First-principles data

compound & space group & system & method & remark & result \\
\hline
Cd₃GeS₃Te & #38 & - & DFT (PBEsol) & - & onset of strong absorption (10 per μm) 1.904 eV; reflectance at 589 nm 36.07 %; refractive index at 589 nm 3.871; extinction coefficient at 589 nm 0.701; refractive index at 193 nm 1.734; extinction coefficient at 193 nm 2.043 \\
MgIn2Se4 & P-42m & - & HSE03 & doubtful: it includes the strain energy of another functional's geometry & energy relative to the R-3m structure 3.01 meV/atom \\
Nb₄Se₃S₅ & #8 & Cm order with 50% unlike pairs & HSE06+D3(BJ) & doubtful: it includes the strain energy of another functional's geometry & formation energy -1.08 eV per atom \\
BaCaPt & P4/nmm & - & HSE06 hybrid DFT & doubtful: it includes the strain energy of another functional's geometry & formation energy -0.68 eV per atom \\
Zr₅In₂Ge & #139 & - & TM & - & density of states within about 0.2 eV of the Fermi level 0.850 states/eV per atom \\
CoNi₂In₃ & #123 & - & DFT (PBEsol) & without LO-TO splitting & highest zone-center phonon frequency 197 cm⁻¹ \\
CsAg₂OCl & #123 & - & GAM & - & formation energy -0.65 eV per atom \\
Au₂CdTe₂ & #11 & on the lattice of In2CdTe2 & DFT-LDA & - & calculated band gap 0.00 eV \\